hexagonal Ti₄InN₂S (P-6m2), -1.2% biaxial strain in the (11-20) plane
functional: PBEsol
density of states within about 0.2 eV of the Fermi energy: 0.503 states/eV per atom
strain energy per atom: 4.130 meV/atom
avg. in-plane stress (+ = tension): -4.334 GPa

Bi2Ge3S3Te3 (R3m)
functional: LDA
remark: doubtful: it includes the strain energy of another functional's geometry
E_f: -0.15 eV per atom

trigonal TaW₃S₇Se (P3m1)
functional: r²SCAN+D3(BJ)
theoretical bandgap energy: 0.00 eV

Cr2TaNbC4 (Imma), Imma order with 62% unlike pairs
functional: HISS
remark: not the ground state; doubtful: it includes the strain energy of another functional's geometry
ΔE relative to the P2/m configuration: 18.58 meV/atom

tetragonal Zn₂SiSe₄ (I-42d)
functional: SevenNet-0 (machine-learned potential)
atomic volume: 24.3 Å³/atom

tetragonal Au₂Ag₂Ga (P4/mbm)
functional: r2SCAN
cell parameter a: 6.749 Å
c-axis lattice parameter: 4.083 Å
density: 12.13 g/cm^3
average nearest-neighbor distance: 2.656 Å
shortest bond length from Au to its first coordination sphere: 2.573 Å
largest Au–ligand distance in the first coordination shell: 2.887 Å

rhombohedral RbNCO (R3m), on the lattice of KNCO
functional: optB88-vdW
remark: without LO-TO splitting
ω_max(Γ): 2183 cm-1

TiFe2Zn (P4/mmm)
functional: SevenNet-0 (machine-learned potential)
remark: doubtful: it relaxed to a cell whose proportions differ from the given one's by over 8%
Hill-averaged shear modulus GH: 59.12 GPa
Young's modulus (Voigt–Reuss–Hill average): 160.8 GPa
stiffness matrix element C11: 217.8 GPa
stiffness matrix element C12: 164.1 GPa
stiffness matrix element C13: 158.6 GPa
stiffness matrix element C33: 371.4 GPa

orthorhombic In₄AlP₃Sb₂ (Imm2)
functional: HSE06
theoretical bandgap energy: 0.70 eV

orthorhombic Ag₃Zn₆Ga₂BO₁₂ (I222), +0.75% biaxial strain in the (010) plane
functional: r2SCAN
largest Zn–ligand distance in the first coordination shell: 2.013 Å
strain along the (010) plane normal: -1.302 %

tetragonal Ni₃Au₄ (I4/mmm), spins alternating (100) planes
functional: PBEsol
density of states within about 0.4 eV of the Fermi energy: 1.318 states/eV per atom
maximum atom-resolved spin moment: 0.000 μ_B
energy with respect to the ferromagnetically initialized state: 9.74 meV per Ni atom

FeCoMn (Pnma), +1% uniaxial strain along [010]
functional: r2SCAN
cell parameter a: 4.235 Å
lattice constant b: 3.903 Å
c-axis lattice parameter: 7.306 Å
density: 9.336 g/cm^3
average nearest-neighbor distance: 2.402 Å
shortest bond length from Fe to its first coordination sphere: 2.397 Å

monoclinic CO₂ (carbon dioxide) (C2/m)
functional: ωB97X
theoretical bandgap energy: 13.77 eV

tetragonal Pt₄Au₃Sn (I4/mmm)
functional: PBEsol
stiffness matrix element C33: 246.7 GPa
stiffness matrix element C44: 65.15 GPa
Voigt-Reuss-Hill Poisson ratio ν_VRH: 0.404
longitudinal wave velocity of the polycrystalline aggregate: 3.786 km/s
transverse acoustic velocity vT in polycrystalline form: 1.523 km/s
θD from elastic constants: 202.5 K

Nb (Im-3m)
functional: PBEsol
remark: doubtful: two programs disagree under PBEsol
589 nm refractive index: 2.916
observed: refractive index 2.83 (at 632.8 nm)

Ta2Pt9Ni (P4/mmm)
functional: vdW-DF-cx
density of states within about 0.4 eV of the Fermi energy: 0.770 states/eV per atom
DOS spin polarization near EF: -13.11 %
maximum atom-resolved spin moment: 0.308 μ_B

rhombohedral TiAlBr₆ (R-3)
functional: r²SCAN+D3(BJ)
DOS spin polarization near EF: 100 %
maximum atom-resolved spin moment: 0.925 μ_B

Al2Se3S2 (Cm), on the lattice of In2Se3S2
functional: rev-vdW-DF2
electron effective mass: 0.27 m0

Ba4SbAsBr2 (I-4m2), on the lattice of Sr4SbAsBr2
functional: AM05
remark: doubtful: the gap is so narrow that the bands may be crossed or inverted
theoretical direct gap Eg,dir: 0.254 eV

trigonal NaTlHg₂Sb₂ (P-3m1)
functional: MACE-MPA-0+D3(BJ) (machine-learned potential)
stiffness matrix element C44: 16.08 GPa
Voigt-Reuss-Hill Poisson ratio ν_VRH: 0.302
longitudinal wave velocity of the polycrystalline aggregate: 2.317 km/s
transverse acoustic velocity vT in polycrystalline form: 1.234 km/s
θD from elastic constants: 136.2 K

Te2SeSO8 (Cm), +0.5% uniaxial strain along [010]
functional: evGW0@r²SCAN
theoretical direct gap Eg,dir: 4.877 eV

cubic HfNi₄Au (F-43m)
functional: PBEsol
bulk modulus B: 216 GPa

tetragonal PbIn₂Se₂Te₂ (I-4m2)
functional: vdW-DF-cx
remark: doubtful: the average over energy may be far from the value at the Fermi level itself, and can even change the other way
density of states within about 0.2 eV of the Fermi energy: 0.497 states/eV per atom

orthorhombic TiTaNb₃ (Fmm2), on the lattice of TiTaW3
functional: r2SCAN
average nearest-neighbor distance: 2.744 Å
first-shell ⟨d⟩ at the Nb site: 2.860 Å

rhombohedral C₃H₁₂AlN (R3m), at 3 GPa
functional: rVV10
atomic volume: 7.8 Å³/atom

monoclinic KTlO (C2/m), -1.2% uniaxial strain along [010]
functional: mBJ
electron effective mass: 0.49 m0

orthorhombic Mg₄Mo₃WN₈ (Imm2), -2% biaxial strain in the (001) plane
functional: GW (G0W0@r²SCAN)
theoretical bandgap energy: 1.19 eV

tetragonal Fe₃Al₅ (P4/mmm)
functional: PBEsol+DMFT
theoretical bandgap energy: 0.00 eV

orthorhombic Al₂InAs₃ (Cmc2₁), +1.5% uniaxial strain along [001], other dimensions held
functional: sX-LDA
theoretical direct gap Eg,dir: 1.448 eV

YRuIr (Imma), -3.6% biaxial strain in the (001) plane, other dimensions held
functional: PBEsol
strain energy per atom: 69.99 meV/atom
avg. in-plane stress (+ = tension): -19.39 GPa

SiSn (P63mc), +2% biaxial strain in the (0001) plane
functional: PBEsol
atomic volume: 27.7 Å³/atom

trigonal Mo₂Ta₂S₅Se₃ (P3m1), at 3 GPa
functional: HSE06+D3(BJ)
theoretical bandgap energy: 0.00 eV